{"formula": "hexagonal NbSTe", "sg": "P-6m2", "xc": "PBE+D3(BJ)", "crystal density [g/cm^3]": 6.513, "mean nearest-neighbor separation [Å]": 2.637, "a [Å]": 3.392, "unit-cell edge length c [Å]": 12.92, "mean bond length between the Nb site and its 6 nearest neighbours [Å]": 2.637}
{"formula": "cubic Na2NbO6Ta", "sg": "Fm-3m", "xc": "HSE06@PBE", "computed bandgap [eV]": 3.80}
{"formula": "wurtzite AsGa", "xc": "GFN1-xTB (tight binding)", "lowest Γ-point phonon frequency excluding acoustic modes (imaginary reported as negative) [cm⁻¹]": 46.99}
{"formula": "trigonal Ba2S6TiZr", "sg": "P-3m1", "xc": "PET-OMat-S (machine-learned potential)", "lowest Γ-point phonon frequency excluding acoustic modes (imaginary reported as negative) [cm⁻¹]": -145.3}
{"formula": "trigonal AlB5N6", "sg": "P3m1", "case": "under uniaxial strain of +1% in the [1-100] direction", "xc": "r²SCAN+D3(BJ)", "computed smallest valence-to-conduction band gap at the same k-point [eV]": 5.223}
{"formula": "orthorhombic As2GeMg", "sg": "Pna2_1", "xc": "PET-OMat-S+D3(BJ) (machine-learned potential)", "cell volume per atom [Å³ per atom]": 24.6}
{"formula": "AuCuSn8", "sg": "C222", "case": "-0.5% biaxial strain in the (001) plane", "xc": "PBE", "d_max from Au to its first coordination shell [Å]": 2.944}
{"formula": "tetragonal ordered Mn3Sn0.5Ge0.5", "sg": "P4/mmm", "case": "under uniaxial strain of +1.5% in the [100] direction", "xc": "PBE", "remark": "not the ground state", "unit-cell edge length c [Å]": 3.540, "crystal density [g/cm^3]": 8.121, "mean nearest-neighbor separation [Å]": 2.593, "distance from tin to the closest atom in its first coordination shell [Å]": 2.695, "d_max from Sn to its first coordination shell [Å]": 2.761, "avg. transverse strain ε_T [%]": -0.503}
{"formula": "calcite-type CMnO3", "xc": "PBEsol", "remark": "not the ground state", "largest single-site spin moment (m_max) [μB]": 4.174, "expt.": "ordered moment 5 μB (calcite, for Mn)"}
{"formula": "hexagonal ordered W0.5Mo0.5N", "sg": "P6_3/mmc", "case": "under uniaxial strain of -1.5% in the [0001] direction", "xc": "PBEsol", "avg. transverse strain ε_T [%]": 0.413}
{"formula": "ScBN2", "sg": "P-62m", "case": "on the lattice of GaBN2", "xc": "LDA", "remark": "doubtful: the gap is so narrow that the bands may be crossed or inverted", "computed bandgap [eV]": 0.12}
{"formula": "Y3BiO4Se2", "sg": "Amm2", "case": "+0.5% biaxial strain in the (010) plane", "xc": "r²SCAN", "d_max from Y to its first coordination shell [Å]": 2.254, "(010) out-of-plane strain [%]": -0.272}